We ran HSE06 ΔSCF on r2SCAN+rVV10 geometries on a C atom (in C9H16HfN2; bonded to 2 H and N) of the adsorbed product of the step O-Hf(C5H5)(NMe2)2* + H → O-Hf(C5H5)(NMe2)(NMeCH2)* + H2 (earlier: HfCp(NMe2)3 binds at O-H and loses NMe2 as HNMe2) on OH-terminated α-cristobalite SiO2(101) bearing 4.9 single Si–OH groups per square nanometer (coverage 0.61 per nm²) (remark: not checked against measurements; the product may have lower forms; about the mean of a spin-split line) and found that its shift in C 1s core-electron binding energy (CEBE) from C coordinated to 3 H and one N in an isolated HfCp(NMe2)3 molecule is -0.75 eV.